Calculated properties

[MACE-MPA-0 (machine-learned potential)] K2CaC2O6 (R-3m), -3% biaxial strain in the (10-10) plane, other dimensions held: energy relative to the unstrained cell = 9.097 meV/atom, mean in-plane stress, positive in tension = -3.568 GPa
[DFT-PBEsol] Pb3CdSeTe3 (Pmmm): bulk modulus = 49 GPa
[DFT-PBEsol] AlTaSe2Te2, sheet, +3% uniaxial strain along a shortest lattice vector, other dimensions held (remark: doubtful): work function = 4.96 eV
[RPBE] PtSnTe4, two-dimensional structure, isotropic in-plane strain of +3.6%: ionization energy = 5.05 eV
[DFT (r2SCAN)] beta-disilver telluride, biaxially strained by +1.5% in the (001) plane: density of states within about 0.4 eV of the Fermi level = 0.136 states/eV per atom, energy relative to the unstrained cell = 2.317 meV/atom, mean in-plane stress, positive in tension = 1.052 GPa
[PET-OMat-S (machine-learned potential)] VZrN2 (Pmmn) (remark: without LO-TO splitting): highest zone-center phonon = 641 cm⁻¹
[PET-MAD-S 1.6 (machine-learned potential)] ordered Ga0.25Sc0.75N (P-6m2): formation energy = -1.64 eV per atom
[PBE+U] Sm2EuSe4 (I-42d): formation energy = -2.20 eV per atom
[RPBE] Ni2PClBr2, two-dimensional structure, uniaxial ΔL/L0 = -3% along the in-plane direction orthogonal to a shortest lattice vector (remark: doubtful): energy relative to the unstrained cell = 4.435 meV/atom
[DFT-PBEsol] CdGeO3 (R-3c), +2% biaxial strain in the (0001) plane, other dimensions held (remark: doubtful): mean electronic relative permittivity = 5.638, long-wavelength refractive index (mean over directions) = 2.374
[PBE+D3(BJ)] ordered GaSe0.5S0.5 (P6_3mc): calculated band gap = 1.16 eV
[DFT-PBEsol] PbBi2Ba (P4/mmm): calculated band gap = 0.00 eV
[r2SCAN+rVV10] Ag6GeMoS8 (Pm) (remark: doubtful): hole mass (harmonic mean over directions) = 0.762 m_e
[DFT (r2SCAN)] tricalcium tungstate (R-3), biaxially strained by -1% in the (0001) plane: strain normal to the (0001) plane = 1.067 %
[SevenNet-l3i5 (machine-learned potential)] NiHfSi2 (Pmma): formation energy = -0.55 eV per atom
[optB88-vdW] Y2Bi2PCl (P3m1) (remark: doubtful: it includes the strain energy of another functional's geometry): formation energy = -0.87 eV per atom
[PBE+D3(BJ)] BiSbS3 (R3m): volume = 24.5 Å³ per atom
[DFT-PBE] Ga2Sc5N7 (R-3m), biaxially strained by +1.5% in the (0001) plane: lattice constant a = 3.213 Å, lattice constant c = 53.00 Å, density = 4.858 g/cm³, mean distance to the nearest neighbour = 2.235 Å, shortest distance from N to its first shell of neighbours = 2.206 Å, longest distance from N to its first shell of neighbours = 2.269 Å
[DFT-PBEsol] rhombohedral BaTiO3 (R3m): formation energy = -3.22 eV per atom; vs lab value: BaTiO3 (α): formation enthalpy = -1651.8 kJ/mol (298 K)
[DFT (LDA)] NiK2As2 (Cmcm): formation energy = -0.44 eV per atom
[HSE06@PBE] tetragonal potassium antimony hexafluoride (P4_2/mcm), at p = 10 GPa: calculated smallest direct gap = 7.831 eV
[MACE-MPA-0 (machine-learned potential)] HgCdSe2 (P3m1), at 2 GPa (remark: without LO-TO splitting): highest zone-center phonon = 172 cm⁻¹
[DFT-PBEsol] η-Sn4Au (Ccce), biaxially strained by +1.6% in the (010) plane: density of states within about 0.2 eV of the Fermi level = 0.429 states/eV per atom, mean in-plane stress, positive in tension = 1.137 GPa
[HSE06@PBE] Al3P2As (P3m1), uniaxial strain ε = +0.5% along [0001]: calculated band gap = 2.26 eV